PET-OMat-S (machine-learned potential) run on CGeSi4 [P3m1, no. 156] finished: B0 = 93 GPa
EAM (force field) run on Au7W [Im-3m, no. 229] finished: atomic volume = 17.3 Å³ per atom
DFT-PBE run on Rh2Co3CuNi2 [Fmm2] finished: net magnetization = 1.04 μ_B/atom
DFT-PBE run on Al2GaIn2Sb5 [R3m, no. 160] finished: B0 = 42 GPa
PBE+D3(BJ) run on beta-GaS [P63/mmc], neutral Ga-on-S antisite, 32-atom cell, S-rich finished: formation enthalpy = 5.09 eV
DFT-PBE run on Al4Cd [R-3m, no. 166] finished: atomic volume = 18.0 Å³ per atom
DFT-PBEsol run on BReW [Fmmm, no. 69] (remark: doubtful: it includes the strain energy of another functional's geometry) finished: formation enthalpy = -0.25 eV/atom
DFT-PBEsol run on C2NbSi [P63mc, no. 186] finished: cell parameter a = 3.184 Å, unit-cell edge length c = 11.06 Å